Task: estimate the r2SCAN result for tetragonal Sr₂ZnIrO₆ (I4/m, No. 87).
Answer: size of the Zn NMR quadrupolar coupling CQ 4.71 MHz and highest ν_NQR(Zn) 1.41 MHz

Task: estimate the r2SCAN result for La2Pt4Zn3Ga (P-4m2).
Answer: ρλ along the worst axis 25.2 ×10⁻¹⁶ Ω m²

Task: estimate the r2SCAN result for hexagonal Ti₂NiP₂ (P6₃/mmc, No. 194).
Answer: mean Ti Bader volume 9.7 Å^3, mean Ni Bader volume 11.7 Å^3 and mean P Bader volume 19.1 Å^3

Task: estimate the r2SCAN result for orthorhombic Mn₂WGe (Pmmm, No. 47).
Answer: calculated band gap with SOC 0.00 eV

Task: estimate the r2SCAN+rVV10 result for orthorhombic Ba₂CuPaS₅ (Cmc2₁, No. 36).
Answer: electron occupation of the 5p subshell per barium atom 6.0, occupied Ba 5p band center relative to the valence band maximum -12.65 eV, electron occupation of the 3d subshell per copper atom 9.7, occupied Cu 3d band center relative to the valence band maximum -1.96 eV, electron occupation of the 6d subshell per protactinium atom 2.8 and electron occupation of the 5f subshell per protactinium atom 1.7

Q: What does r2SCAN+rVV10 give for orthorhombic Ba₂PtSb₃ (Fmmm, No. 69)?
A: The mean Bader effective charge QB of Ba is 1.32 e, the mean Bader effective charge QB of Pt is -1.11 e and the mean Bader effective charge QB of Sb is -0.51 e.

Q: What does r2SCAN shifted to the HSE06 gap give for tetragonal Sr₃TiO₅ (I4/mcm, No. 140)?
A: The ordinary refractive index at 589 nm is 1.91 and the refractive index nc at 589 nm is 1.95.

Q: What does r2SCAN give for monoclinic HoP₅O₁₄ (C2/c, No. 15)?
A: The n-type DOS effective mass is 0.55 m₀, the electron effective density of states (Nc) at 300 K is 1e+19 cm^-3, the energy of the next conduction band above the lowest one is 0.61 eV, the hole mass is 7.5 m₀, the effective hole mass for density of states calculations is 5.3 m₀ and the effective density of states in the valence band at 300 K is 3.1e+20 cm^-3.

Q: What does r2SCAN give for monoclinic Y₄Al₄O₁₁ (Pm, No. 6)?
A: The pressure coefficient of the band gap dE_g/dP is 7.8 meV/GPa, the calculated band gap volume deformation potential is -1.46 eV, the calculated V(∂Eg^dir/∂V) is -1.65 eV and the bulk modulus −V(∂P/∂V) is 188 GPa.

Q: What does r2SCAN+U give for monoclinic NaVH₃BP₂O₁₀ (C2/c, No. 15)?
A: The net magnetization is 0.00 μB/atom.

Q: What does r2SCAN give for monoclinic Ac₃Pt₄Si₂ (C2/m, No. 12)?
A: The interband imaginary permittivity ε″ at 3 eV is 7.7 and the interband imaginary permittivity ε″ at 5 eV is 7.0.

Q: What does r2SCAN give for Y2OSe2 (Pnma)?
A: The effective hole mass parallel to a is 0.59 m₀, the hole effective mass along [010] is 2.2 m₀ and the m*h,∥c is 2.5 m₀.

Q: What does r2SCAN+U give for monoclinic Na₂TlMnO₄ (P2/m, No. 10)?
A: The hole effective mass along [010] is 0.74 m₀.

Q: What does r2SCAN+rVV10 shifted to the HSE06 gap give for tetragonal AgGaSnS₄ (I4̄, No. 82)?
A: The calculated absorption onset relative to the band gap is 0.03 eV, the photon energy at which the direct absorption coefficient reaches 10 μm⁻¹ is 3.25 eV, the linear absorption coefficient (direct transitions, 589 nm) is 0.00 per μm and the ideal solar cell efficiency η (thickness L = 0.5 μm, direct absorption) is 10.0 %.

Q: What does r2SCAN+rVV10 give for tetragonal Ba₂NiBiN (P4/mmm, No. 123)?
A: The L* is 69, the a* is 6, the b* coordinate in CIELAB colour space is 3 and the chroma (C*ab) is 6.

Q: What does r2SCAN give for Ca3Ir2Ga3 (Pnma)?
A: The density of states at the Fermi level with spin-orbit coupling is 0.43 per eV per atom.